Compound, Space group, System, Functional, Remark, Result, lab value
ReSeTe, -, "substitutional sulfur on the selenium site (S(Se)) (site 1 of 2) in a sheet, 1/12 substitution", HISS+SOC, doubtful, electron affinity (EA) 3.69 eV, -
TaZr3Y3N8, "R-3m, No. 166", -, SG4, -, DOS near EF (about ±0.4 eV) 0.180 states/eV per atom, -
Pt6CdMg3Si2, "R3m, No. 160", -, DFT (r2SCAN), -, cell volume per atom 16.2 Å^3/atom, -
AgAlO2, -, "(100) film, about 11 Å thick, with Na for the outermost Ag", hybrid DFT (HSE06), -, ionization potential 5.84 eV, -
Au2CoY8, "C2/m, No. 12", -, DFT (r2SCAN), -, reflectance R at λ = 589 nm 51.29 %; 589 nm refractive index 2.717; optical extinction coefficient at a wavelength of 589 nm 2.915; 193 nm refractive index 1.300; optical extinction coefficient at a wavelength of 193 nm 1.612, -
SnHfS2Te2, "P2/m, No. 10", -, DFT-LDA, doubtful: it includes the strain energy of another functional's geometry, formation enthalpy -0.68 eV per atom, -
HfCoNiIn, F-43m, -, DFT (PBEsol), -, cell volume per atom 14.7 Å^3/atom, -
Ga11GeSe6S6, P3, far pair, DFT-LDA, -, calculated maximum gap around the Fermi energy 0.321 eV; calculated HOMO-LUMO energy gap ΔEHL 0.321 eV, -
In3GaSeS3, Pm, "neutral S vacancy (next to 3 In), 32-atom cell", hybrid DFT (HSE06), -, calculated maximum gap around the Fermi energy 1.811 eV; calculated HOMO-LUMO energy gap ΔEHL 1.811 eV, -
GaZn2Ag, "P4/mmm, No. 123", -, DFT (r2SCAN), -, lattice constant a 3.439 Å; c 5.341 Å, -
Ru2LaGeN, "Cmcm, No. 63", "neutral vacancy on the germanium sublattice (V(Ge)), 30-atom simulation cell", DFT (r2SCAN), -, average outward relaxation of the first-neighbor shell around the defect -0.121 Å; maximum host-atom displacement 0.318 Å, -
GeO2, "Pna2_1, No. 33", -, SevenNet-l3i5+D3(BJ) (machine-learned potential), -, formation enthalpy -1.63 eV per atom, GeO2 (phase not stated): formation enthalpy = -580 kJ/mol (298 K)
Zn4Pt2La, "P4_2/mnm, No. 136", "neutral vacancy on the zinc sublattice (V(Zn)), relative to the pure elements, supercell of 28 atoms", DFT (r2SCAN), -, defect formation enthalpy ΔHf 1.31 eV, -
Al3MnSc3Si2 (10-10), "P-62m, No. 189", 11.4 Å thick film, DFT (r2SCAN), not the ground state, magnetic moment 0.31 μ_B/atom, -
ZrNb4VIr2, P-4m2, -, DFT-LDA, -, DOS near EF (about ±0.4 eV) 0.816 states/eV per atom, -
W4NbS5Se5, -, "substitutional bismuth on the selenium site (Bi(Se)) (site 1 of 5) in a sheet, 1/10 substitution", DFT (PBEsol), doubtful, WF 5.00 eV, -
Ag6TeO6 (11-20), "R-3, No. 148", 10.3 Å thick film, DFT (r2SCAN), doubtful: it includes the strain energy of another functional's geometry, γ_surf 0.76 J m-2, -
ZrAuIn, P63mc, "(11-20) surface, 9.1 Å film", DFT (r2SCAN), -, DOS near EF (about ±0.2 eV) 0.823 states/eV per atom, -
B4P2AsSb, "P-4m2, No. 115", "substitutional tellurium on the arsenic site (Te(As)), 1/8 substitution", TM, doubtful: it includes the strain energy of another functional's geometry, substitutional energy 2.24 eV, -
Bi3CoMn2S6, "C2/m, No. 12", -, DFT (r2SCAN), doubtful, transverse acoustic velocity vT in polycrystalline form 1.681 km s⁻¹; Debye temperature derived from elastic moduli 203.4 K, -
Zn2CaSr3 (110), "P4mm, No. 99", 10.9 Å thick film, r2SCAN+SOC, -, DOS near EF (about ±0.2 eV) 0.981 states/eV per atom, -
ZrTe3, "P2_1/m, No. 11", -, DFT-LDA, doubtful: it includes the strain energy of another functional's geometry, formation enthalpy -0.71 eV per atom, -
Ti3MoNi2, P4/mmm, "neutral Ti vacancy (next to 8 Ni and 6 Ti), 24-atom cell, from the pure elements", BLYP, doubtful: it includes the strain energy of another functional's geometry, defect formation enthalpy ΔHf 1.42 eV, -
ZnRuTi2, "P4/mmm, No. 123", "substitutional nickel on the zinc site (Ni(Zn)), 1/8 substitution", OFR2, -, DOS near EF (about ±0.4 eV) 0.624 states/eV per atom, -